With DFT (r2SCAN), we obtain for a Ga atom (with a share of the trapped electrons; neighbours O at 1.86, 1.88 and 1.91 Å; nearest metal Ga at 2.38 Å; 1.92 Å from the defect) at an O vacancy holding one H (charge -1; as H on metal; the missing O was bonded to 3 Ga; nearest metals Ga at 1.4 Å, Ga at 1.9 Å, Ga at 2.0 Å, Ga at 3.2 Å and Ga at 3.5 Å) in amorphous In-Ga-O with In:Ga = 1:5 (remark: such values missed their lab check; a learned potential made the glass; metals trap two of the electrons, and in HSE06 such forms are almost never as stable as charge +1) a quadrupole coupling C_Q of ⁷¹Ga of -29.4 MHz and a field-gradient asymmetry η of 0.50. With DFT (r2SCAN), we obtain for a Ga atom (bonded to 5 O; 2.91 Å from the defect) at an O vacancy with one H 2.9 Å away (charge -1; as H on metal; the missing O was bonded to 3 Ga; the metals nearest to the vacant site are Ga at 1.3 Å, Ga at 1.6 Å, Ga at 2.6 Å, Ga at 3.5 Å and Ga at 3.5 Å) in amorphous Ga2O3 (remark: such values missed their lab check; a learned potential made the glass; metals trap two of the electrons) a quadrupole coupling C_Q of ⁷¹Ga of 19.8 MHz and a field-gradient asymmetry η of 0.41.